In9 Ru4 Y11 in Cmmm | r2SCAN | volume: 24.1 Å³/atom
Ac1 O3 Pd1 Rb1 in C2/m | r2SCAN | mean electron effective mass: 0.47 m_e
L11 PtAg in R-3m | r2SCAN | shear modulus: 58.6 GPa | Young's modulus: 159 GPa | Poisson ratio: 0.35 | density: 15.7 g/cm³ | hydrostatic bulk modulus: 181 GPa | universal anisotropy index: 1.7
SrCa7Mn6Ti2O24 in Amm2 | r2SCAN+U | mean Bader charge (Sr): 1.60 e | mean Bader charge (Ca): 1.61 e | mean Bader charge (Mn): 2.02 e | mean Bader charge (Ti): 2.37 e | mean Bader charge (O): -1.24 e
Co1 Fe1 Ga1 Rh1 in F-43m | r2SCAN + SOC | orbital moments (spins along a, Fe): 0.046 μB | orbital moments (spins along a, Co): 0.042 μB | orbital moments (spins along a, Rh): 0.016 μB
ZnNi2Se3 in P-3m1 | r2SCAN | absorption of a small sphere in water (400 to 700 nm): 17 μm²/μm³ | absorption of a small sphere in water (700 to 1350 nm): 4.9 μm²/μm³
In1 Sn1 Te2 in R-3m | r2SCAN+rVV10 | field gradient Vzz (Te): 0.86 ×10²¹ V/m² | field gradient's asymmetry (Te): 0.00
Hf2 Sc2 Zr3 in C2/m | r2SCAN | colour CIELAB (L*): 79 | colour CIELAB (a*): 0.00 | colour CIELAB (b*): 0.00 | colour CIELAB (C*): 0.00
P1 Ru1 V1 in Pnma | r2SCAN | mean Bader charge (V): 1.19 e | mean Bader charge (Ru): -0.44 e | mean Bader charge (P): -0.76 e
Cl6 Cs2 Cu1 V1 in P-3m1 | r2SCAN+U+rVV10 | nearest neighbours (V–Cl): 2.41 Å | nearest neighbours (Cu–Cl): 2.50 Å | nearest neighbours (Cs–Cl): 3.59 Å
C17H14Cu2I2NP in P-1 | r2SCAN+rVV10 | bulk over shear modulus: 2.55 | longitudinal sound speed: 2.55 km/s | transverse sound speed: 1.29 km/s | mean sound speed: 1.45 km/s | Debye temperature: 188 K | minimum lattice thermal conductivity: 0.54 W/(m K)
Bi1 Ga2 Sn2 in P4/mbm | r2SCAN+rVV10 | resistivity times mean free path along worst axis: 12.9 ×10⁻¹⁶ Ω m²